{"formula": "Ni2CuIn", "sg": "I-4m2, tetragonal", "xc": "BEEF-vdW", "calculated E_gap [eV]": 0.0}